First-principles data

1. orthorhombic Na₂LiLu₃Rh₃Sb₃ [No. 44]: PBEsol (remark: doubtful: the gap is so narrow that the bands may be inverted) hole effective mass m_h* harmonically averaged over directions 0.208 m_0
2. HfAgZn14 [Amm2], neutral Zn vacancy (next to 1 Ag, 1 Hf and 12 Zn), 32-atom cell, from the pure elements: PBEsol E_form 0.81 eV
3. Ta3Ni4 [I4/mmm], (100) surface, 7.8 Å film: r2SCAN density of states within about 0.2 eV of the Fermi energy 0.855 states/eV per atom
4. cubic Rh₇Al [No. 225], neutral Al vacancy defect (VAl), 32-atom cell, Al-rich: PET-MAD-S 1.6 (machine-learned potential) E_form 3.82 eV
5. Mg6TiO8 [Fm-3m], Ga substituting for Mg, 1 in 24: HISS calculated largest gap near E_F 4.729 eV, calculated HOMO-LUMO gap 0.058 eV, net spin magnetization integrated over the cell 1 μB, highest spin magnetic moment among all atomic sites 0.375 μB
6. Pd3Te8 [R-3], neutral Te-on-Pd antisite, 33-atom cell: HSE12s density of states within about 0.4 eV of the Fermi energy 0.449 states/eV per atom
7. rhombohedral ordered In₀.₅Ga₀.₅S₀.₂₅Te₀.₇₅ [No. 160], neutral Te vacancy defect (VTe) (next to 6 In), 32-atom cell, from the pure elements: PBEsol (remark: doubtful) E_form 1.32 eV
8. NbMoTi2O8 [C222]: r2SCAN cell parameter a 5.493 Å, b lattice parameter 9.792 Å, lattice constant c 5.497 Å, density ρ 4.634 g/cm^3, mean nearest-neighbor separation 1.968 Å, average distance d_avg from Ti to the 6 nearest atoms 1.981 Å
9. monoclinic Ge₂Si₃C₂ [No. 8], neutral Ge vacancy defect (VGe) (site 3 of 4), 42-atom cell, from the pure elements: AM05 (remark: doubtful: it includes the strain energy of another functional's geometry) E_form 4.14 eV
10. (100)-oriented tetragonal CsKS surface [No. 129], 12.6 Å film: HSE06 EA 1.05 eV
11. tetragonal YHfZn₂ [No. 123], Zn-site Hg (HgZn), 1 in 16: PBEsol density of states within about 0.4 eV of the Fermi energy 0.718 states/eV per atom
12. Ti6Co7Al16 [Fm-3m], neutral Co-on-Ti antisite, 29-atom cell: BLYP density of states within about 0.4 eV of the Fermi energy 0.567 states/eV per atom